Calculations on CaFeScO<sub>4</sub> in P2<sub>1</sub>/m, no. 11 with r2SCAN+U yield an enthalpy of formation of -2.98 eV per atom.
With DFT-r2SCAN, we obtain for ScPtGa in Pnma an enthalpy of formation of -1.15 eV per atom.
Calculations on ScPd2Pb in Fm-3m with DFT-r2SCAN yield an enthalpy of formation of -0.69 eV per atom.
With DFT-r2SCAN, we obtain for Hf<sub>3</sub>Ta<sub>2</sub>InGaSi in P2<sub>1</sub>/m, no. 11 an enthalpy of formation of -0.48 eV per atom.